First-principles data

When a complex of N on the O site and N on the O site (N_O–N_O) in rock-salt magnesia (C2v-symmetric defect, net charge +3) is calculated with PBEsol at r²SCAN's lattice, the length of the defect's N-N bond is 1.202 Å.
We ran r²SCAN on an O atom (bonded to 3 In and 1 Zn; to 4 In without the defect; 2.80 Å from the defect) at an O vacancy holding one H (charge +1; as H on metal; the missing O was bonded to 1 In and 2 Zn; nearest metals Zn at 1.8 Å, Zn at 1.9 Å, In at 2.0 Å, In at 3.2 Å and In at 3.7 Å) in a-In-Zn-O (cation ratio In:Zn = 5:1) (remark: such values missed their lab check; a learned potential made the glass) and found that its electric quadrupole coupling constant C_Q of the O-17 nucleus is -2.84 MHz and its EFG tensor asymmetry is 0.86.
When a complex of Mg on the Si site and interstitial O (Mg_Si–O_i) in 4H-carborundum (4H polytype, charge -1, Cs symmetry, local vibrational mode: the highest of 2, mainly a stretch of C-O) is calculated with HSE06 at r²SCAN's lattice, the harmonic frequency is 1336 cm^-1.
When Pt on the Y site (Pt_Y) in YAl3N4 (Cm) (ordered alloy) is calculated with r²SCAN with HSE06 band edges, the zero-phonon line for electron capture in charge state +1 is 2.15 eV, the Franck–Condon shift for electron capture at charge +1 is 0.74 eV, the mean phonon energy of the q → q − 1 electron-capture transition with q = +1 is 61 meV, the classical ΔE_b for nonradiative electron capture at charge +1 is 0.68 eV and the luminescence band width at 300 K for capture of an electron by the defect with charge +1 is 0.55 eV.